Calculated properties

* WMo2S6, 2D sheet, +3% in-plane biaxial strain: PBEsol ionization potential 5.8 eV
* ScSb3Se4Te2, sheet: LAK (remark: doubtful) ionization potential 5.8 eV